Crystal, Method, Density of states within about 0.2 eV of the Fermi energy [states/eV per atom]
hexagonal Ni₂Si, PBE, 0.548